First-principles data

formula; space group; method; remark; mixing energy relative to Sc2InGaN4 and Y2InGaN4 in the Amm2 structure [meV per atom]
monoclinic GaInN4ScY; Pm, monoclinic; HSE06; doubtful: it includes the strain energy of another functional's geometry; 13.14